Simulation summary

Formula  System  Method  Remark  D_0 [eV]
gas-phase dissociation Zr(NH2)3(NMe2) → Zr(NH2)3 + NMe2  -  CCSD(T)//ωB97X-D3(BJ)  not checked against measurements  3.82
gas-phase dissociation Mo(CO)5(thf) → Mo(CO)4(thf) + CO  thf: tetrahydrofuran  r2SCAN-D4//ωB97X-D3(BJ)  not checked against measurements  1.58
the gas-phase dissociation SeMe(NEt2) → SeMe + NEt2  -  PBE0-D3(BJ)//ωB97X-D3(BJ)  not checked against measurements  1.92
gas-phase dissociation Se(NH2)(NEt2) → Se(NH2) + NEt2  -  PBE0-D3(BJ)//ωB97X-D3(BJ)  not checked against measurements  1.83
gas-phase dissociation Y(vinyl)3 → Y(vinyl)2 + C2H3  -  B2GP-PLYP-D3(BJ)//ωB97X-D3(BJ)  not checked against measurements  3.51
the gas-phase dissociation PtHMe(cod) → PtHMe + cod  cod: 1,5-cyclooctadiene  B2GP-PLYP-D3(BJ)//ωB97X-D3(BJ)  not checked against measurements  2.78
the gas-phase dissociation SbMe2Ph → SbMePh + CH3  -  r2SCAN-D4//ωB97X-D3(BJ)  not checked against measurements  2.21
gas-phase dissociation Si(OMe)3(acac) → Si(OMe)3 + acac  acac: acetylacetonato  PBE0-D3(BJ)//ωB97X-D3(BJ)  not checked against measurements  4.21
gas-phase dissociation VCp(OH) → VCp + OH  -  r2SCAN-D4//ωB97X-D3(BJ)  not checked against measurements  5.40
gas-phase dissociation ScCl2(OtBu) → ScCl2 + OtBu  -  CCSD(T)//ωB97X-D3(BJ)  not checked against measurements  5.69
gas-phase dissociation Si(OH)(OMe)3 → Si(OMe)3 + OH  -  CCSD(T)//ωB97X-D3(BJ)  not checked against measurements  5.94
the gas-phase dissociation BMe2(Me-amd) → BMe(Me-amd) + CH3  Me-amd: N,N'-dimethylacetamidinato  ωB97M-V//ωB97X-D3(BJ)  not checked against measurements  3.44
the gas-phase dissociation ZnCl2(OMe2) → ZnCl2 + Me2O  -  CCSD(T)//ωB97X-D3(BJ)  not checked against measurements  0.82
gas-phase dissociation SbMe2(NEt2) → SbMe2 + NEt2  -  PBE0-D3(BJ)//ωB97X-D3(BJ)  not checked against measurements  2.07
gas-phase dissociation Zr(OMe)3(OSiMe3) → Zr(OMe)3 + OSiMe3  -  r2SCAN-D4//ωB97X-D3(BJ)  not checked against measurements  5.45
gas-phase dissociation LaCl2(OSiMe3) → LaCl2 + OSiMe3  -  ωB97M-V//ωB97X-D3(BJ)  not checked against measurements  5.82
the gas-phase dissociation Ti(tBu)(OMe)3 → Ti(tBu)(OMe)2 + OCH3  -  r2SCAN-D4//ωB97X-D3(BJ)  not checked against measurements  4.47
gas-phase dissociation MgCp(vinyl) → MgCp + C2H3  -  B2GP-PLYP-D3(BJ)//ωB97X-D3(BJ)  not checked against measurements  3.07
gas-phase dissociation Si(NMe2)2(OH) → Si(NMe2)(OH) + NMe2  -  CCSD(T)//ωB97X-D3(BJ)  not checked against measurements  1.88
the gas-phase dissociation SnCl3(NCO) → SnCl3 + NCO  -  CCSD(T)//ωB97X-D3(BJ)  not checked against measurements  3.60
gas-phase dissociation Co(MeCp)(C4H6) → Co(C4H6) + MeCp  ligand: butadiene  r2SCAN-D4//ωB97X-D3(BJ)  not checked against measurements; the double hybrid and the other functionals disagree; a ground state's spin is unsure  4.19
gas-phase dissociation SbMe2(OiPr) → SbMe(OiPr) + CH3  -  CCSD(T)//ωB97X-D3(BJ)  not checked against measurements  2.51
gas-phase loss of THF from WF6(thf)  thf: tetrahydrofuran  PBE0-D3(BJ)//ωB97X-D3(BJ)  not checked against measurements  0.17
gas-phase dissociation Ge(hmds)(OH) → Ge(hmds) + OH  hmds: bis(trimethylsilyl)amido  ωB97M-V//ωB97X-D3(BJ)  not checked against measurements  4.38
gas-phase dissociation AlMe2(NC4H8) → AlMe2 + NC4H8  ligand: pyrrolidino  r2SCAN-D4//ωB97X-D3(BJ)  not checked against measurements  3.72
gas-phase dissociation MgCl(OtBu) → Mg(OtBu) + Cl  -  CCSD(T)//ωB97X-D3(BJ)  not checked against measurements  4.79
gas-phase dissociation Cu(acac)(thf) → Cu(thf) + acac  acac: acetylacetonato, thf: tetrahydrofuran  PBE0-D3(BJ)//ωB97X-D3(BJ)  not checked against measurements  3.83
the gas-phase dissociation CrCp(OH) → CrCp + OH  -  CCSD(T)//ωB97X-D3(BJ)  not checked against measurements  4.70
gas-phase dissociation AlCl2(hmds) → AlCl(hmds) + Cl  hmds: bis(trimethylsilyl)amido  PBE0-D3(BJ)//ωB97X-D3(BJ)  not checked against measurements  5.05
the gas-phase dissociation TaCl4(Me-amd) → TaCl4 + Me-amd  Me-amd: N,N'-dimethylacetamidinato  r2SCAN-D4//ωB97X-D3(BJ)  not checked against measurements  3.94
the gas-phase dissociation BCl2(NiPr2) → BCl2 + NiPr2  -  r2SCAN-D4//ωB97X-D3(BJ)  not checked against measurements  4.78